Relaxed structures from a DFT study of CH3CH2OH adsorbed on Mo(110) precovered with 2.7 CH2CHCH2 per nm²

They can include metastable forms and reference structures, such as a clean host or a free molecule. Learned potentials proposed many of the starting structures, and made any amorphous part.

A slab (C11H21Mo64O), relaxed in rev-vdW-DF2 with the first 32 atoms held:
97
Lattice="10.9074 0 0 -3.6358 10.2836 0 0 0 25" pbc="T T F"
Mo 0 0 6
Mo 2.727 0 6
Mo 5.454 0 6
Mo 8.181 0 6
Mo -0.909 2.571 6
Mo 1.818 2.571 6
Mo 4.545 2.571 6
Mo 7.272 2.571 6
Mo -1.818 5.142 6
Mo 0.909 5.142 6
Mo 3.636 5.142 6
Mo 6.363 5.142 6
Mo -2.727 7.713 6
Mo 0 7.713 6
Mo 2.727 7.713 6
Mo 5.454 7.713 6
Mo 0.909 1.285 8.226
Mo 3.636 1.285 8.226
Mo 6.363 1.285 8.226
Mo 9.089 1.285 8.226
Mo 0 3.856 8.226
Mo 2.727 3.856 8.226
Mo 5.454 3.856 8.226
Mo 8.181 3.856 8.226
Mo -0.909 6.427 8.226
Mo 1.818 6.427 8.226
Mo 4.545 6.427 8.226
Mo 7.272 6.427 8.226
Mo -1.818 8.998 8.226
Mo 0.909 8.998 8.226
Mo 3.636 8.998 8.226
Mo 6.363 8.998 8.226
Mo 4.538 2.562 10.442
Mo 2.71 7.712 10.448
Mo 8.177 7.705 10.446
Mo 2.744 0 10.463
Mo 5.461 0.017 10.46
Mo 10.897 0.001 10.461
Mo -0.909 2.581 10.455
Mo 1.816 2.583 10.473
Mo 7.278 2.555 10.491
Mo 3.651 5.138 10.455
Mo 6.374 5.128 10.467
Mo 9.083 5.138 10.477
Mo 0.911 5.15 10.463
Mo -0.011 7.708 10.46
Mo 5.468 7.701 10.477
Mo 4.549 10.27 10.47
Mo 0.873 1.297 12.581
Mo 3.612 1.278 12.637
Mo 6.315 1.316 12.598
Mo 2.724 3.852 12.584
Mo 5.445 3.869 12.633
Mo 8.251 3.856 12.64
Mo 1.895 6.41 12.596
Mo -0.87 6.468 12.61
Mo 4.503 6.468 12.594
Mo 3.67 9.033 12.632
Mo 6.472 9.002 12.642
Mo -1.83 9.054 12.607
Mo 0.043 3.846 12.688
Mo 0.917 8.98 12.691
Mo 9.063 1.292 12.771
Mo 7.27 6.402 12.759
C 7.562 0.381 14.383
C 5.678 5.536 14.373
C 0.638 7.353 14.377
C -0.347 9.641 14.48
C 10.028 0.189 14.571
H 5.514 4.417 14.62
C 8.106 5.22 14.621
H -0.363 6.88 14.644
H 3.812 9.542 14.632
H 7.897 4.099 14.707
H -1.383 9.21 14.687
H 6.29 9.345 14.717
H 6.665 0.907 14.806
H 4.797 6.093 14.789
H 1.453 6.709 14.795
C 0.755 8.747 14.828
H 3.347 0.372 14.929
C 8.82 0.933 14.91
H -0.825 3.025 14.873
C 6.948 6.027 14.907
O -0.115 3.7 15.022
H 0.047 0.515 15.068
H -1.878 5.462 15.156
H 1.417 2.342 15.453
H 2.376 4.63 15.461
H 1.535 9.044 15.535
H 6.974 6.842 15.634
H 8.789 1.655 15.734
C 0.871 3.166 15.951
C 1.827 4.264 16.347
H 0.325 2.77 16.824
H 1.295 5.11 16.806
H 2.563 3.875 17.067

A slab (C11H21Mo64O), relaxed in rev-vdW-DF2 with the first 32 atoms held:
97
Lattice="10.9074 0 0 -3.6358 10.2836 0 0 0 25" pbc="T T F"
Mo 0 0 6
Mo 2.727 0 6
Mo 5.454 0 6
Mo 8.181 0 6
Mo -0.909 2.571 6
Mo 1.818 2.571 6
Mo 4.545 2.571 6
Mo 7.272 2.571 6
Mo -1.818 5.142 6
Mo 0.909 5.142 6
Mo 3.636 5.142 6
Mo 6.363 5.142 6
Mo -2.727 7.713 6
Mo 0 7.713 6
Mo 2.727 7.713 6
Mo 5.454 7.713 6
Mo 0.909 1.285 8.226
Mo 3.636 1.285 8.226
Mo 6.363 1.285 8.226
Mo 9.089 1.285 8.226
Mo 0 3.856 8.226
Mo 2.727 3.856 8.226
Mo 5.454 3.856 8.226
Mo 8.181 3.856 8.226
Mo -0.909 6.427 8.226
Mo 1.818 6.427 8.226
Mo 4.545 6.427 8.226
Mo 7.272 6.427 8.226
Mo -1.818 8.998 8.226
Mo 0.909 8.998 8.226
Mo 3.636 8.998 8.226
Mo 6.363 8.998 8.226
Mo -0.908 2.582 10.449
Mo 4.548 2.565 10.44
Mo 3.638 5.124 10.45
Mo -2.714 7.697 10.448
Mo 2.736 0.007 10.468
Mo 5.454 0.003 10.474
Mo 1.81 2.564 10.466
Mo 7.275 2.56 10.46
Mo -1.801 5.139 10.484
Mo 0.912 5.13 10.474
Mo 6.363 5.157 10.464
Mo -0.009 7.729 10.463
Mo 2.725 7.702 10.453
Mo 5.468 7.721 10.46
Mo -3.633 10.279 10.485
Mo 4.53 10.276 10.466
Mo 0.883 1.345 12.595
Mo 3.638 1.288 12.649
Mo 6.314 1.376 12.642
Mo 8.198 3.812 12.577
Mo 2.751 3.901 12.636
Mo 5.498 3.858 12.614
Mo 7.276 6.397 12.646
Mo -0.908 6.451 12.598
Mo 1.812 6.454 12.585
Mo 0.961 8.934 12.638
Mo 6.397 8.939 12.597
Mo 3.64 9.028 12.643
Mo 9.093 1.232 12.715
Mo 0.036 3.825 12.706
Mo 4.541 6.422 12.69
Mo -1.818 9.039 12.738
C 2.158 0.458 14.379
C 3.103 5.594 14.357
C 5.109 9.837 14.38
C 7.811 1.853 14.524
C 5.582 5.436 14.48
C -0.518 8.456 14.546
H 3.169 0.951 14.647
H 2.989 4.48 14.631
H 4.086 9.371 14.645
H 6.767 1.439 14.716
H 5.515 4.316 14.688
H -1.245 4.731 14.747
H 0.526 8.879 14.72
H 1.35 1.12 14.788
H 2.222 6.153 14.772
C 4.369 6.175 14.826
H 5.902 9.16 14.797
C 8.887 0.932 14.858
H 6.517 5.82 14.939
C -1.6 9.368 14.876
H 7.883 2.853 14.986
O -0.57 4.046 15.021
H -0.575 7.457 15.013
H 9.678 1.208 15.56
H 4.376 6.994 15.55
H -2.38 9.1 15.593
H 1.768 3.112 15.899
H 0.72 5.413 15.948
C 0.145 4.505 16.197
C 1.051 3.397 16.683
H 0.469 2.508 16.966
H -0.603 4.769 16.964
H 1.62 3.734 17.562

A slab (C11H21Mo64O), relaxed in rev-vdW-DF2 with the first 32 atoms held:
97
Lattice="10.9074 0 0 -3.6358 10.2836 0 0 0 25" pbc="T T F"
Mo 0 0 6
Mo 2.727 0 6
Mo 5.454 0 6
Mo 8.181 0 6
Mo -0.909 2.571 6
Mo 1.818 2.571 6
Mo 4.545 2.571 6
Mo 7.272 2.571 6
Mo -1.818 5.142 6
Mo 0.909 5.142 6
Mo 3.636 5.142 6
Mo 6.363 5.142 6
Mo -2.727 7.713 6
Mo 0 7.713 6
Mo 2.727 7.713 6
Mo 5.454 7.713 6
Mo 0.909 1.285 8.226
Mo 3.636 1.285 8.226
Mo 6.363 1.285 8.226
Mo 9.089 1.285 8.226
Mo 0 3.856 8.226
Mo 2.727 3.856 8.226
Mo 5.454 3.856 8.226
Mo 8.181 3.856 8.226
Mo -0.909 6.427 8.226
Mo 1.818 6.427 8.226
Mo 4.545 6.427 8.226
Mo 7.272 6.427 8.226
Mo -1.818 8.998 8.226
Mo 0.909 8.998 8.226
Mo 3.636 8.998 8.226
Mo 6.363 8.998 8.226
Mo 2.741 0.001 10.449
Mo 8.183 0.004 10.446
Mo 6.356 5.134 10.449
Mo 5.466 0.009 10.457
Mo 10.893 0.012 10.48
Mo 1.802 2.578 10.463
Mo 4.53 2.575 10.466
Mo 7.291 2.565 10.465
Mo 9.987 2.577 10.469
Mo 0.928 5.137 10.463
Mo 3.624 5.141 10.467
Mo -1.818 5.153 10.49
Mo -2.73 7.726 10.469
Mo -0.007 7.695 10.46
Mo 2.713 7.716 10.463
Mo 5.457 7.712 10.464
Mo 0.947 1.238 12.596
Mo 3.56 1.309 12.593
Mo 6.323 1.259 12.616
Mo -0.018 3.832 12.613
Mo 5.434 3.879 12.58
Mo -0.861 6.391 12.611
Mo 4.599 6.424 12.607
Mo 1.846 6.462 12.614
Mo -1.852 8.954 12.635
Mo 3.644 8.954 12.607
Mo 6.249 8.993 12.643
Mo 8.082 3.84 12.651
Mo 2.78 3.85 12.697
Mo 7.31 6.407 12.744
Mo 0.893 9.024 12.694
Mo 9.09 1.304 12.764
C 4.787 0.364 14.386
C -0.249 2.175 14.361
C -2.139 7.319 14.394
C 6.288 7.432 14.533
C 2.162 8.373 14.481
C 8.229 2.453 14.636
H -0.131 3.307 14.587
H -2.049 8.442 14.641
H 5.786 0.841 14.651
H 8.398 3.577 14.73
H 6.337 8.559 14.708
H 3.193 8.809 14.696
H 3.968 1.003 14.806
H 0.652 1.655 14.783
H -1.238 6.802 14.821
C 1.046 9.251 14.829
C 9.406 1.669 14.916
H 1.665 4.64 14.877
C 7.516 6.729 14.882
H 2.107 7.354 14.92
O 2.428 4.024 15.033
H 5.367 7.049 15.008
H 7.318 2.175 15.174
H 5.026 3.449 15.331
H 3.735 5.573 15.537
H 0.272 8.943 15.537
H 9.4 0.85 15.638
H 7.527 5.915 15.61
C 3.347 4.636 15.979
C 4.475 3.674 16.263
H 4.098 2.73 16.683
H 2.781 4.875 16.894
H 5.18 4.124 16.979
